{"compound": "Ba7Bi3O2", "space_group": "I4/mmm", "system": "Sb substituting for Bi (9-fold site), 1 in 6", "method": "r2SCAN+SOC", "remark": "doubtful: it includes the strain energy of another functional's geometry", "substitution energy E_sub [eV]": -0.37}
{"compound": "Sc-Pd-Zn-Ga compound Sc₄PdZnGa₂", "space_group": "R3̄m", "method": "DFT-r2SCAN", "formation enthalpy [eV/atom]": -0.69}